At the SevenNet-l3i5+D3(BJ) (machine-learned potential) level, monoclinic ordered In₀.₈Al₀.₂P₀.₂As₀.₈ (space group Cm, No. 8) shows a Debye temperature Θ_D from the average sound velocity of 248.8 K. At the PBEsol level, tetragonal Ba₂PdAg₃Ga₄ (space group P4̄m2, No. 115) shows a cell volume per atom of 22.1 Å^3/atom. According to PBEsol, trigonal PbGe₁₃Si₂ (space group P3m1, No. 156) has an E_form of 0.07 eV/atom. According to r²SCAN, tetragonal LuCrRh₆ (space group P4/mmm, No. 123) has an E_form of -0.32 eV/atom. At the r²SCAN level, Sr2Cu2CdGe3 (space group Amm2) shows a calculated density of 6.035 g/cm³, a ⟨d_NN⟩ of 2.698 Å, an a of 4.448 Å, a b of 4.328 Å, a length of lattice vector c of 18.08 Å and a ⟨d⟩ from the Cd site to its 3 NNs of 2.660 Å. According to HSE06, SbAs3Te6 (space group P21/m) (+3.6% biaxial strain in the (001) plane) has a cell volume per atom of 32.7 Å^3/atom. According to r²SCAN, 4H-SiC (initial space group P63mc, form 1) has a calculated density of 3.225 g/cm³, a ⟨d_NN⟩ of 1.884 Å, an a of 3.077 Å, a length of lattice vector c of 10.07 Å and a minimum pair distance r_min around Si sites of 1.883 Å. When it is measured, the density is 3.2 g/cm³ (4H) and a = 3.07, c = 10.1 Å (4H, 300 K). At the PBEsol level, trigonal ordered Ga₀.₇₅Al₀.₂₅N (space group P3m1, No. 156) (-1.6% uniaxial strain parallel to [0001]) shows a m_h* (harmonic average over directions) of 0.575 m₀, a strain energy per atom of 3.143 meV atom⁻¹ and a σ_uniaxial (tensile > 0) of -5.485 GPa. According to r²SCAN, a sheet of ScSb3Se4Te2 (+3% uniaxial strain in its plane, at right angles to a shortest lattice vector, other dimensions held) has a ⟨d_NN⟩ of 2.781 Å, a vertical distance between the top and bottom atoms of 6.772 Å, a minimum distance from Se to its nearest neighbors of 2.680 Å and a first-shell Se bond distance (max.) of 3.302 Å. According to r²SCAN, tetragonal Na₂HI (space group P4/mmm, No. 123) has an E_form of -0.74 eV/atom. At the LDA level, a 2D form of ordered ReSSe₀.₅Te₀.₅ (remark: doubtful) shows a work function of 4.59 eV. According to MACE-MPA-0 (machine-learned potential), tetragonal CoRhAu (space group P4/nmm, No. 129) has an E_form of 0.13 eV/atom.